Simulation summary

MACE-MPA-0 (machine-learned potential) gives Ca2ZnPAs [Cmc21] a θ_D from elastic constants of 331.6 K.